Computed values

Formula  Case  Functional  Remark  O 1s chemical shift in binding energy, referenced to the average of all O sites in the defect-free film [eV]
a-InGaZnO4 model prepared by cooling at 270 K/ps  O atom (of a hydroxyl; neighbours In at 2.31 Å (which has 4 O), In at 2.40 Å (6 O), In at 2.46 Å (7 O), In at 2.57 Å (6 O); H at 0.976 Å; 0.98 Å from the defect) at interstitial H (charge -1; as a hydroxyl; nearest metals Zn at 2.3 Å, In at 2.5 Å, In at 2.6 Å, In at 2.7 Å and In at 2.9 Å)  HSE06 ΔSCF on r2SCAN geometries  a learned potential made the glass; metals trap two of the electrons, and in HSE06 such forms are almost never as stable as charge +1; without the cell's charged background, about 0.2 eV higher per unit of positive charge  0.96